DFT results

With HSE06, we obtain for the niobium-silicon pair (Nb_Hf–Si_Hf) in baddeleyite-type hafnia (charge -2, spin 1/2, about C1 symmetry, nucleus: Si with 3 O at 1.65 to 1.70 Å, part of the defect, 3.71 Å from the atom with the most spin) (remark: may be spin-contaminated) a local spin population from Voronoi analysis of -0.602 electrons, a site-projected net spin of s character (PAW sphere) of -0.179 electrons, a l = 1 component of the spin population in the atom's PAW sphere of -0.173 electrons and an integrated d spin density inside the atomic PAW sphere of -0.006 electrons.